The 193Ir Mössbauer spectrum of LaIrCuGa$_5$ (Imm2, orthorhombic) was studied in r2SCAN, where its isomer shift against Ir metal (Ir) equals 0.21 mm/s.
La$_2$FeCo$_3$ (Cmcm, orthorhombic) was studied in r2SCAN, where its states at the Fermi level per eV per atom of its element (La 5d) equals 0.39, its states at the Fermi level per eV per atom of its element (La 4f) equals 0.083, its states at the Fermi level per eV per atom of its element (Co 3d) equals 0.63 and its states at the Fermi level per eV per atom of its element (Fe 3d) equals 0.49.
Within r2SCAN+U, NaLi$_2$TiCl$_6$ (P1, triclinic) is found to have an electron effective mass of 15.00 m_e.
Within r2SCAN, Co4AuAl5 (P4/mmm) is found to have a volume of 12.3 Å³/atom.
Within r2SCAN+rVV10, PdUCl$_6$ (C2/m, monoclinic) is found to have an electron mass (along c) of 0.88 m_e.
Within r2SCAN+rVV10, Rb$_2$PtI$_5$ (Cmmm, orthorhombic) is found to have an interband ε2 (3 eV) of 1.1 and an interband ε2 (5 eV) of 1.6.
Hf$_5$Te$_8$ (C2/m, monoclinic) was studied in r2SCAN+rVV10, where its states at the Fermi level equals 0.40 per eV per atom.
TiNiP (P-62m) was studied in r2SCAN, where its Curie temperature equals 92 K, its mean field temperature equals 109 K, its Curie Weiss temperature equals 109 K and its magnon bandwidth equals 183 meV.
Within r2SCAN, cesium selenite (P$\bar{3}$m1, trigonal) is found to have an electron effective mass of 2.80 m_e.
Within r2SCAN, La$_6$Pt$_3$Ge (P2$_1$/m, monoclinic) is found to have a field gradient Vzz (Ge) of 0.75 ×10²¹ V/m², a field gradient's asymmetry (Ge) of 0.77, a quadrupole coupling size (Ge) of 3.54 MHz and a highest NQR line (Ge) of 0.560 MHz.
Within r2SCAN + SOC, RbAgYCl5 (C2/c) is found to have a valence spin splitting of 0.00 meV, a valence spin splitting coefficient α of 0.00 eV Å, a conduction spin splitting of 0.00 meV and a conduction spin splitting coefficient α of 0.00 eV Å.
Within r2SCAN, LaCu$_4$Zn$_2$ (I4/mmm, tetragonal) is found to have a resistivity times mean free path along worst axis of 13.9 ×10⁻¹⁶ Ω m².